DFT results

ωB97M-V/SMD//B3LYP-D4 predicts that the second transition state in the aqueous cleavage of the Si-H bond of Si(OH)F2-H by HF2⁻ (3 further explicit waters, etchant at 1 mol/L, associative path; at this point: Si-F forms and H transfer) has a Wiberg bond order between the central Si and the leaving H of 0.80, an IAO-derived charge of the silicon center of 1.73 e, an IAO charge on the leaving H of -0.28 e and a Wiberg bond order (WBO) of the forming silicon–fluorine bond of 0.19.
ωB97M-V/SMD//B3LYP-D4 predicts that the third transition state in the aqueous oxidation of the Si-H bond of Si(SiH3)2(OH)-H (a cluster model of silicon) by peracetic acid (3 further explicit waters, etchant at 1 mol/L, multistep oxidation; at this point: H-O forms, Si-H breaks, O-O breaks and 3 H transfers) has a Wiberg bond order between the central Si and the leaving H of 0.59, an IAO-derived charge of the silicon center of 0.79 e and an IAO charge on the leaving H of -0.16 e.
ωB97M-V/SMD//B3LYP-D4 gives the second transition state in the aqueous oxidation of the Si-H bond of Si(SiH3)(PH2)(OH)-H (a cluster model of silicon with phosphorus) by peracetic acid (3 further explicit waters, etchant at 1 mol/L, multistep oxidation; at this point: H-O forms, Si-H breaks, O-O breaks and H transfer) a Wiberg bond order between the central Si and the leaving H of 0.63, an IAO-derived charge of the silicon center of 1.01 e and an IAO charge on the leaving H of -0.12 e.
ωB97M-V/SMD//B3LYP-D4 predicts that the first transition state in the aqueous cleavage of the Si-H bond of Si(BH3⁻)(SiH3)(OH)-H (a cluster model of silicon with boron) by OH⁻ (3 further explicit waters, etchant at 1 mol/L, associative path; at this point: Si-O forms) (remark: continuum solvation is poor at so high a charge) has a Wiberg bond order between the central Si and the leaving H of 0.90, an IAO-derived charge of the silicon center of 0.79 e, an IAO charge on the leaving H of -0.20 e and a Wiberg bond order (WBO) of the forming silicon–oxygen bond of 0.26.